First-principles data

Calculations on an unsupported (111) nanosheet of 2 cation layers taken from the cubic P-43m polymorph of ZrO2 (bare) with PBEsol on r2SCAN+rVV10 geometries (remark: not checked against measurements; the film left that phase as it relaxed, and what it became depends on the search) yield an excess energy per surface area (mean of both faces, relative to the crystal) of 1.084 J/m², an energy relative to the bulk monoclinic (P21/c) phase of 863.4 meV per cation and a magnitude of the difference between its faces' vacuum levels of 0.00 eV. With LDA on r2SCAN+rVV10 geometries, we obtain for an unsupported 8-cation-layer (011) slab cleaved from ferroelectric o-HfO2 (Pca21) (polar axis c, with 3 H2O taken up on each face per 37 Å² cell) (remark: not checked against measurements; includes the effect of the field from its faces' net charge) an excess energy per surface area (mean of both faces, relative to the crystal and free H2O at 0 K) of -0.342 J/m² and an energy relative to the bulk monoclinic (P21/c) phase and free H2O at 0 K of -50.5 meV per cation. With HSE06 on r2SCAN+rVV10 geometries, we obtain for an unsupported 6-cation-layer (001) slab cleaved from ferroelectric o-Hf0.5Zr0.5O2 (Pca21) (polar axis c, Hf and Zr in alternate planes, with 2 H2O taken up on each face per 26 Å² cell, faces named by its polarization as cut) (remark: not checked against measurements; the film left that phase as it relaxed, and what it became depends on the search) an excess energy per surface area (mean of both faces, relative to the crystal and free H2O at 0 K) of -0.128 J/m² and an energy relative to the bulk monoclinic (P21/c) phase and free H2O at 0 K of 32.0 meV per cation.